compound  symmetry  functional  average volume per atom [Å3/atom]
BaMg2As2  I4/mmm  PET-MAD-S 1.6 (machine-learned potential)  26.0